Task: estimate the PET-MAD-S 1.6 (machine-learned potential) result for Pd4Ag2AlZn in P4/mmm (remark: without LO-TO splitting).
Answer: ω_max(Γ) 289 cm^-1

Task: estimate the MACE-MPA-0 (machine-learned potential) result for Ba2CdB2O6 in R-3m, #166 (remark: without LO-TO splitting).
Answer: ω_max(Γ) 1143 cm^-1

Task: estimate the MACE-MPA-0 (machine-learned potential) result for Ba3Bi2C7 in I4/mmm (remark: without LO-TO splitting).
Answer: ω_max(Γ) 660 cm^-1

Q: What does PET-OMat-S (machine-learned potential) give for Co5Al2In in Cmmm, #65 (remark: without LO-TO splitting)?
A: The ω_max(Γ) is 324 cm^-1.

Task: estimate the PET-OMat-S (machine-learned potential) result for PbHgSeTe in Pmm2, #25 (remark: without LO-TO splitting).
Answer: ω_max(Γ) 125 cm^-1

Task: estimate the rVV10 result for HfNi2Zn in P4/mmm, #123 (remark: without LO-TO splitting).
Answer: ω_max(Γ) 205 cm^-1

Q: What does rVV10 give for C24H15F6O8BiS8 in P-1, #2 (remark: without LO-TO splitting)?
A: The ω_max(Γ) is 3133 cm^-1.

Q: What does PET-OMat-S (machine-learned potential) give for CdSn4Se5 in R-3m, #166 (remark: without LO-TO splitting)?
A: The ω_max(Γ) is 155 cm^-1.

Task: estimate the MACE-MPA-0 (machine-learned potential) result for Ti4Ag3 in I4/mmm (remark: without LO-TO splitting).
Answer: ω_max(Γ) 281 cm^-1

Task: estimate the PET-OMat-S+D3(BJ) (machine-learned potential) result for BiTe2Cl4 in P-1, #2 (remark: without LO-TO splitting).
Answer: ω_max(Γ) 254 cm^-1

Q: What does PET-OMat-S (machine-learned potential) give for Hf3TiFe2 in Amm2 (remark: without LO-TO splitting)?
A: The ω_max(Γ) is 235 cm^-1.

Task: estimate the EAM (force field) result for CoPt3Fe12 in P4/mmm, #123 (remark: doubtful: it relaxed to a cell whose proportions differ from the given one's by over 8%; without LO-TO splitting).
Answer: ω_max(Γ) 322 cm^-1

Task: estimate the DFT (PBEsol) result for Lu2ZnSi2 in Immm (remark: without LO-TO splitting).
Answer: ω_max(Γ) 390 cm^-1

Task: estimate the DFT (PBEsol) result for Mg4RuAg3 in P4/mmm, #123 (remark: without LO-TO splitting).
Answer: ω_max(Γ) 306 cm^-1

Q: What does HSE06 hybrid DFT give for Sc4CSb2 in I4/mmm (remark: without LO-TO splitting)?
A: The ω_max(Γ) is 554 cm^-1.

Q: What does Stillinger-Weber (force field) give for Cd4ZnSeTe4 in Cm (remark: without LO-TO splitting)?
A: The ω_max(Γ) is 284 cm^-1.